Computed values

crystal	case	theory	remark	ΔΔE_ads vs. clean surface (positive = weaker binding) [eV]
adsorbed CH$_{2}$OH on Rh(211) (cyclopentadienyl precoverage 1.7 nm⁻²)	1.78 nm² of surface per periodic cell	r²SCAN+rVV10//rev-vdW-DF2	the same calculation in rev-vdW-DF2 missed its lab check on clean surfaces; the search may have missed a lower arrangement of the layer; the slab's lower magnetic state isn't used; the clean surface's cell may differ in width	0.11